First-principles data

* chalcopyrite BCuSe2, Cu_i: r2SCAN with HSE06 band edges number of unpaired electrons in the +1 charge state 0.00, number of unpaired electrons in the -1 charge state 0.00, number of unpaired electrons in the -2 charge state 1
* trigonal lanthanum oxyselenide (P-3m1, #164), Tm_La: r2SCAN with HSE06 band edges non-4f unpaired-electron count for net charge +1 1, non-4f unpaired-electron count for net charge 0 0.00, non-4f unpaired-electron count for net charge -1 1
* γ′-tetracobalt nitride, (111) surface, top layer N, then 4 Co and, on the other side, top layer 4 Co, then N: r2SCAN average surface energy 2.02 J m-2, directionally averaged mean tensile surface stress f 2.3 N/m
* cubic yttrium(III) oxide (Ia-3, #206), (Zr_Y–Si_Y) defect complex: PBE0 ε(2+/3+) − E_v 0.90 eV, ε(0/2+) − E_v 4.73 eV, ε(1−/0) − E_v 5.46 eV, ε(2−/1−) − E_v 5.87 eV
* MnP-type cobalt monophosphide, (101) surface, top layer P, then P and 2 Co: r2SCAN change in distance of the outermost P atoms from the slab midplane on relaxation -0.07 angstrom
* shcherbinaite (vanadia), Cl_O, site multiplicity 4, Wyckoff letter e, coordinates 0.25 0.1 0.49: r2SCAN+rVV10 with HSE06 band edges (remark: further charges may be stable) ZPL for capture of a valence-band hole (initial charge state 0) 2.76 eV, Franck-Condon shift d_FC for capture of a hole by a center of charge 0 0.50 eV, mean phonon energy of the q → q + 1 hole-capture transition with q = 0 90 meV, lower limit on the Huang–Rhys factor for hole capture by a center of charge 0 5.5, classical barrier for nonradiative hole capture in charge state 0 2.58 eV, emission peak energy for radiative hole capture in charge state 0 2.26 eV
* Y2CuZn2 (C2/m), (010) surface, ending in Y2CuZn2 over Y2CuZn2: r2SCAN work function φ 3.68 eV
* tetragonal FePd3 (I4/mmm, #139), (001) surface, top layer 2 Pd, then FePd: r2SCAN work function φ 4.85 eV